Simulation summary

a parallel bilayer of boron phosphide on MoS2 in AbA Ca stacking, sites lettered from the bottom, anions in capitals, strained to a common lattice by r2SCAN+rVV10 (remark: not checked against measurements) -> valence band maximum relative to the vacuum above (at K) -5.314 eV, share of the valence band maximum on layer 1 from the bottom 5 %, share of the valence band maximum on layer 2 from the bottom 95 %, conduction band minimum relative to the vacuum above (at K) -4.285 eV, share of the conduction band minimum on layer 1 from the bottom 100 %, share of the conduction band minimum on layer 2 from the bottom 0.00 %
a shorted capacitor of polar (Pca21) Hf0.5Zr0.5O2 (001) between W(110) electrodes, 8 cation planes thick, ordered alloy, bcc W strained to fit the film, abrupt single-domain model, polarization counted from cubic fluorite, with Ta in place of all the outermost cations and 1/2 O added for each outermost cation at its top interface, polarized away from the top interface by r2SCAN+rVV10 (remark: not checked against measurements) -> shift of the top interface's electron barrier from the stoichiometric interface's 0.33 eV
amorphous InGaZnO4 (a-InGaZnO4), In atom (bonded to 5 O and 1 H; to 5 O without the defect; 1.97 Å from the defect) at interstitial H (charge -1; as H on metal; nearest metals Ga at 1.8 Å, In at 2.0 Å, Ga at 2.9 Å, In at 2.9 Å and In at 3.0 Å) by DFT-r2SCAN (remark: not checked against measurements; a learned potential made the glass; usually not the lowest form at this charge; without the cell's charged background, about 0.2 eV higher per unit of positive charge; with the core hole its sign may differ) -> initial-state In 1s binding-energy shift (relative to its element's mean in the defect-free film) 0.02 eV, initial-state In 1s binding-energy shift (relative to the same atom without the defect) -0.39 eV
CNH2 adsorbate on an ε-TaN(10-11) slab with N termination by rev-vdW-DF2 (remark: this method missed its lab check) -> formation energy (against CH4(g), NH3(g) and H2(g)) 0.44 eV
the reaction CCHC(C)CH(C)O* → CCHC(C)CHC* + O* on Ru(10-11) by rev-vdW-DF2 -> C-O distance in the transition state (breaking bond) 1.86 Å, magnitude of the transition state's imaginary frequency (rigid slab) 453 cm-1, net Bader charge on the adsorbate in the transition state -2.16 e, zero-point correction to the forward barrier -0.04 eV
hydrogen transfer from adsorbed BHOCH(CH2N(CH3)2)(CH3) to the Cu(111) surface leaving adsorbed BOCH(CH2N(CH3)2)(CH3) by harmonic transition-state theory on optB88-vdW//rev-vdW-DF2 (remark: the same calculation in rev-vdW-DF2 missed its lab check on barriers) -> log10 of the forward rate constant in s⁻¹ (200 °C) 9.3, log10 of the forward rate constant in s⁻¹ (300 °C) 10.0, log10 of the forward rate constant in s⁻¹ (400 °C) 10.5, log10 of the backward rate constant in s⁻¹ (300 °C, per site at unit coverages) 10.0
SiO2(101) (α-cristobalite, 4.9 single silanols/nm²), band of the O-H stretch of weakly hydrogen-bonded OH bonded to Si (the higher in wavenumber of 2 such; one mode per cell) at the reacting site before the step O-HfCl3* + NH3 → O-HfCl2(NH2)* + HCl (earlier: HfCl4 binds at O-H and loses Cl as HCl), 1.6 nm² supercell by DFT-PBEsol (remark: not checked against measurements) -> infrared intensity (per cell, field normal to the surface) 1.2 km/mol
the reaction CH3CH2CHC* → CH3CHCHC* + H* on Ni/Si-terminated NiSi(111) by r2SCAN+rVV10//rev-vdW-DF2 (remark: not checked against measurements) -> reaction energy (each species adsorbed separately) -0.01 eV
rearranged MnBr3⁺ → MnBr2 + Br⁺ (gas phase) by ωB97M-V//ωB97X-D3(BJ) (remark: not checked against measurements) -> dissociation energy at 0 K 3.33 eV
SiO2/GaN stack with interfaces on the polar GaN faces, Ga atom (bonded to 3 N at 1.87 to 1.89 Å; 0.0 Å from the defect's centre; 1.1 Å into the GaN from the interface at the Ga face (0001) of GaN) at a Ga dangling bond (backed by three N) (charge +1; 1.1 Å into the GaN from the interface at the Ga face (0001) of GaN) in a stack by PBEsol ΔSCF on HSE06 geometries (remark: atoms' shifts narrowly missed their lab check; one small model of the interface) -> core-level Ga 2p binding-energy shift (relative to the same atom without the defect) 1.69 eV, initial-state part of the Ga 2p shift (relative to the same atom without the defect) 1.71 eV, final-state (screening) part of the Ga 2p shift (relative to the same atom without the defect) -0.02 eV
an uncharged 180° domain wall in a CuInP2S6-type monolayer of CuInP2Se6, at +4% biaxial strain, started between two rows of mobile ions, two walls per 4 cells by r2SCAN+rVV10 (remark: not checked against measurements; the wall may be at a saddle, and functionals differ widely) -> wall energy (negative if stripes are preferred) -14.31 meV/Å, wall width (from the steepest gradient between rows) 5.8 Å, peak polar displacement between the walls as a share of the uniform layer's 1.02
a-Si3N4 with 4.3 NH2/nm² and 4.3 NH/nm², Ga atom (bonded to 3 C, and to N of the surface) of intact adsorbed GaEt3, adsorbate coverage of 0.86 per nm² by r2SCAN ΔSCF on r2SCAN+rVV10 geometries (remark: its lab check passed, but had no case like this; one small patch, and a learned potential made the glass; the surface is metastable, as it has a lower form; its calibration, in a metal, may not carry over) -> core-level Ga 2p3/2 binding energy (from the vacuum level of the adsorbate-free surface, calibrated to one measured line) 1120.04 eV
anatase TiO2 supercell of 8 formula units with 1 In and 1 Sb substituting for Ti, minimum-energy configuration among those examined, no residual stress, sp. gr. P1, anatase parent-cell axes (a ≤ b), monodomain at constant strain and 0 K by r2SCAN+rVV10 with PBEsol's Born charges and ε∞ (remark: this method missed its lab check; the cell is polar, so this may be a frozen ferroelectric's response) -> permittivity between fields of ±1 MV/cm (along b) 58.1, polarization induced by 1 MV/cm (along b, in the stiffer sense) 4.63 μC/cm², energy density stored at 1 MV/cm (along b, in the stiffer sense) 2.14 J/cm³, polarization induced by 1 MV/cm (along b, in the softer sense) 5.48 μC/cm², energy density stored at 1 MV/cm (along b, in the softer sense) 2.58 J/cm³
the gas-phase dissociative ionization e⁻ + CH2FCl → CHFCl⁺ + H + 2 e⁻ by B2GP-PLYP-D3(BJ)//ωB97X-D3(BJ) (remark: this method's mean absolute error is over its lab check's limit) -> thermochemical threshold energy at 0 K 12.52 eV
short-circuited Rh(111)/Pca2_1-HfO2(001)/Rh(111) heterostructure, 8 cation layers, mismatch taken up by straining the fcc Rh, abrupt interfaces, no domain walls, P = 0 taken at cubic fluorite by TASK on r2SCAN+rVV10 geometries (remark: not checked against measurements; the electrode is strained by up to 5.8%) -> out-of-plane electric field in the film (negative if it opposes the polarization) 2.7 MV/cm
bare Mo(110) surface, bis(ethylcyclopentadienyl)ruthenium adsorbed on a full inhibitor layer of butanal (bound by butanal → C4H7O* + ½ H2; 5.9 per nm²), less one molecule per cell,, 1.54 nm² surface unit cell by r2SCAN+rVV10 (remark: not checked against measurements) -> molecular adsorption energy (negative if bound) -0.70 eV
hexagonal lanthanum oxide (P-3m1, #164), V_O, 4-fold La-coordinated O site, mean distance 2.39 Å, total magnetic moment 0 μB for q = +2 and 1 μB for q = +1, metastable configuration for q = +1 by r2SCAN + one-dimensional multiphonon theory with HSE06 coupling (remark: from an extrapolated curve; other routes probably dominate; such values missed their lab check badly, and real capture can be far faster) -> direct multiphonon capture cross-section at 300 K (electron capture at charge +2) 1.2e-16 cm²
anatase titanium dioxide (I41/amd, #141), Si_i by DD-RSH-CAM (remark: a lower state may be missing; this method missed its lab check) -> transition level above valence band (+4/+3) 4.54 eV, transition level below conduction band (+4/+3) 0.12 eV
the gas-phase dissociative ionization e⁻ + SnH2(PMe3) → SnH2⁺ (as loosely held pieces) + PMe3 + 2 e⁻ by PBE0-D3(BJ)//ωB97X-D3(BJ) (remark: not checked against measurements) -> thermochemical threshold energy at 0 K 9.06 eV
Mg adatom on a free-standing 1H-NbS2 monolayer containing a single top-layer S vacancy by rev-vdW-DF2 (remark: the same calculation in r2SCAN+rVV10 missed its lab check; a site away from the opening is lower) -> binding energy (at its deepest site, against the free atom, positive if bound) 2.12 eV, energy relative to bulk Mg (at its deepest site) -0.75 eV, energy relative to an adatom on the pristine sheet (at its deepest site) 0.78 eV
gaseous GeI4, name: germanium tetraiodide by ωB97X-D3(BJ) -> zero-point energy 0.088 eV, lowest harmonic wavenumber 54 cm-1, highest harmonic wavenumber 300 cm-1
wurtzite aluminum nitride, Tc_Al, charge 0, atom: N with 4 Al at 1.91 to 1.95 Å, 2.6 Å from the defect by r2SCAN ΔSCF (remark: such values missed their lab check) -> core-level N 1s binding-energy shift (relative to the perfect crystal) 0.36 eV, initial-state part of the N 1s shift (relative to the perfect crystal) 0.58 eV, final-state (screening) part of the N 1s shift (relative to the perfect crystal) -0.22 eV
L12 scandium trialuminide (Pm-3m, #221), Ga_Sc by DFT-r2SCAN (remark: not checked against measurements) -> relaxation volume 1.2 Å³, slope of the formation energy with tensile biaxial strain in the (001) plane -11 meV/%, slope of the formation energy with tensile strain under uniaxial stress along [100] -5 meV/%
monoclinic Y2Mo3Si4 (P21/c, #14), r2SCAN-relaxed structure, c < a < b by DFT-r2SCAN -> mean Fermi velocity 2.46 ×10⁵ m/s